Computed values

When one impact of a neutral 25 eV Kr atom on bare Si(100), with buckled dimers (p(2×2)) (incident along the normal, on a line that passes 1.79 Å from Si at the top and 0.84 Å from Si 1.4 Å below the top, slab at 0 K, depths below the host's highest atom, negative above it) is calculated with r²SCAN molecular dynamics (remark: one trajectory, not a mean), the projectile KE after 50.7 fs is 13.67 eV, the projectile KE after 57.9 fs is 10.90 eV, the projectile KE after 125.9 fs is 0.53 eV, the projectile KE after 251.9 fs is 0.74 eV, the projectile KE after 347.9 fs is 3.05 eV and the projectile KE after 419.9 fs is 3.52 eV.

We ran r²SCAN molecular dynamics on one impact of a neutral 25 eV He atom on W(100) without adsorbates (normal incidence, impact parameters 0.90 Å to top-layer W and 1.31 Å to W at depth 1.5 Å, slab at 0 K, depth measured from the topmost host atom, positive inward) (remark: one trajectory, not a mean) and found that its projectile KE after 0.4 fs is 24.96 eV, its projectile KE after 2.2 fs is 24.86 eV, its projectile KE after 4.1 fs is 24.62 eV, its projectile KE after 6 fs is 23.64 eV, its projectile KE after 8.1 fs is 15.84 eV and its projectile KE after 10.5 fs is 17.12 eV.

When one impact of a neutral 50 eV Ar atom on amorphous SiO$_2$ with OSiMe3 and OH coverages of 2.1 and 2.1 nm⁻² respectively (θ = 0°, aim point 0.1 Å from the topmost Si atom, impact parameters 1.55 Å to H at 1.8 Å above the top and 1.67 Å to H at 1.9 Å above the top, T = 0 K, depth positive below the host's topmost atom and negative above) is calculated with r²SCAN molecular dynamics (remark: the total energy wasn't well conserved; one trajectory, not a mean; a learned potential made the glass), the projectile KE after 24.6 fs is 4.94 eV, the projectile KE after 51.1 fs is 1.37 eV and the projectile KE after 74.4 fs is 1.38 eV.

When one impact of a neutral 25 eV H atom on freestanding monolayer h-BN (normal incidence, on a line 0.71 Å from B and 0.73 Å from N, both at the top, slab at 0 K, depth measured down from the highest host atom, negative above it) is calculated with r²SCAN molecular dynamics (remark: one trajectory, not a mean), the projectile KE after 5.3 fs is 13.94 eV, the projectile KE after 6.4 fs is 19.93 eV, the projectile KE after 7.4 fs is 20.79 eV, the projectile KE after 8.4 fs is 20.93 eV and the projectile KE after 9.4 fs is 20.90 eV.

When one impact of a neutral 25 eV Kr atom on clean m-HfO$_2$($\bar{1}$11) (0° incidence, aim 0.1 Å from the highest Hf atom, line of flight 1.69 Å from O at 0 Å and 0.10 Å from Hf at −0.9 Å relative to the top, T$_{slab}$ = 0 K, at F$_{max}$ on the projectile) is calculated with r²SCAN molecular dynamics (remark: the total energy wasn't well conserved; one trajectory, not a mean), the projectile's kinetic energy is 3.04 eV.

We ran r²SCAN molecular dynamics on one impact of a neutral 50 eV Ar atom on amorphous Al$_2$O$_3$ with no surface termination (impinging along the normal, 0.1 Å from the highest Al atom, its line 0.10 Å from an Al 0.5 Å down from the top and 1.69 Å from an O at the top, 0 K slab, depth counted downward from the host's highest atom, negative above it) (remark: one trajectory, not a mean; a learned potential made the glass) and found that its projectile KE after 39.1 fs is 1.13 eV, its projectile KE after 65.2 fs is 1.34 eV, its projectile KE after 89.1 fs is 1.38 eV, its projectile KE after 113.2 fs is 1.43 eV and its projectile KE after 136.3 fs is 1.43 eV.

We ran r²SCAN molecular dynamics on one impact of a neutral 15 eV Ar atom on Si0.5Ge0.5(100)-(2×1), with one Cl on each dimer atom (incident along the normal, aimed at a point 0.1 Å from the highest Si atom, on a line that passes 0.64 Å from Cl 1.9 Å above the top and 0.10 Å from Si at the top, slab at 0 K, depths below the host's highest atom, negative above it) (remark: one trajectory, not a mean) and found that its projectile KE after 1.3 fs is 15.01 eV, its projectile KE after 8.9 fs is 14.94 eV, its projectile KE after 16.6 fs is 14.06 eV, its projectile KE after 25 fs is 8.95 eV, its projectile KE after 29.2 fs is 5.13 eV and its projectile KE after 40.7 fs is 2.16 eV.

We ran r²SCAN molecular dynamics on one impact of a neutral 50 eV Ar atom on β-Si3N4(0001) with 6.0 NH2 and 6.0 NH per nm², after adding 5.3 HCl per nm² (incident along the normal, aimed at a point 0.1 Å from the highest Si atom, on a line that passes 1.22 Å from H 4.1 Å above the top and 0.33 Å from H 3.1 Å above the top, slab at 0 K, at the moment of the greatest force on the projectile) (remark: the total energy wasn't well conserved; one trajectory, not a mean) and found that its projectile's kinetic energy is 34.93 eV.

We ran r²SCAN molecular dynamics on one impact of a neutral 25 eV F atom on substrate-free graphene (incident along the normal, aimed at a point 0.1 Å from the highest C atom, on a line that passes 0.10 Å from C at the top and 1.36 Å from C at the top, slab at 0 K, depths below the host's highest atom, negative above it) (remark: one trajectory, not a mean) and found that its projectile KE after 63.1 fs is 0.40 eV.